Simulation summary

Crystal	Space group	System	Theory	Remark	Result
monoclinic PdPt₃Si₄	Pm	biaxially strained by +0.75% in the (010) plane	DFT (LDA)	-	density of states within about 0.2 eV of the Fermi level 0.238 states/eV per atom; energy relative to the unstrained cell 1.057 meV/atom; mean in-plane stress, positive in tension 1.600 GPa
AsSbSeTe₂	-	two-dimensional structure	TPSS	-	electron affinity 4.33 eV
tetragonal RuMnV₂	P4/mmm	-	DFT (PBEsol)	-	energy of formation -0.30 eV/atom
orthorhombic ordered TiNI₀.₅Br₀.₅	Pmm2	-	PBE+D3(BJ)	-	density 4.754 g/cm³; mean distance to the nearest neighbour 2.238 Å; lattice constant a 3.419 Å; lattice constant b 3.942 Å; lattice constant c 8.566 Å; mean distance from the I site to its 2 nearest neighbours 2.795 Å
orthorhombic NiCo₃Fe₄	Cmmm	-	EAM (force field)	-	volume 11.4 Å³/atom
orthorhombic ordered Ge₀.₅Si₂Sn₀.₅C₂	Imm2	-	MACE-MPA-0 (machine-learned potential)	without LO-TO splitting	top optical phonon 732 cm-1
orthorhombic CrNiO₄	Cmcm	+1% strain along [100], no Poisson relaxation	CHGNet 0.3.0 (machine-learned potential)	-	energy relative to the unstrained cell 0.430 meV/atom; uniaxial stress, positive in tension 1.147 GPa
tetragonal TaAlO₄	I-4m2	-	DFT (PBEsol)	-	energy of formation -2.96 eV/atom
trigonal LuLaO₃	P3m1	-	DFT (PBE)	-	lattice constant a 3.764 Å; lattice constant c 5.996 Å; density 8.168 g/cm³
TiTaNi2Si4	P2/m	-	DFT (r2SCAN)	-	density of states within about 0.2 eV of the Fermi level 0.486 states/eV per atom
hexagonal Cu₃O₂Se	P-6m2	-	SevenNet-l3i5 (machine-learned potential)	without LO-TO splitting	top optical phonon 560 cm-1
rhombohedral FeB₂N₃	R32	-	rev-vdW-DF2	doubtful: the gap is so narrow that the bands may be crossed or inverted	calculated band gap 0.08 eV